Computed values

[HSE06 hybrid DFT] baddeleyite-type HfO2, (S_O + N_O) complex (remark: N_O–S_O(+7) has rearranged away from the named sites; N_O–S_O(+7) may not be converged; a level of N_O–S_O may be missing; shallow levels aren't counted): most positive stable charge state = 7 e
[HSE06 hybrid DFT] Si, point defect S_Si (remark: shallow levels aren't counted): most positive stable charge state = 2 e, lowest stable q = 0 e